First-principles data

formula  symmetry  functional  σ_abs/V for a small spherical nanoparticle in water at λ = 400–700 nm [μm²/μm³]  σ_abs/V for a small spherical nanoparticle in water at λ = 700–1350 nm [μm²/μm³]
Hg₅Mn₂  P4/mbm  r²SCAN  12  3.3
Au₉Zr  C2/m  r²SCAN  16  4.2
IrMnMoSi  F-43m  r²SCAN  7.6  2.1
Al₂Au₈Zn₃  Cmmm  r²SCAN  17  2.4
Ag₃PtSc₄  P4/mmm  r²SCAN  29  9.1
Au₂Pd₃Sn₂  C2/m  r²SCAN  20  4.6
PdAg2Zn3  P4/mmm  r²SCAN  33  0.81
Cu5ZnAl4  P4/mmm  r²SCAN  8.5  3.2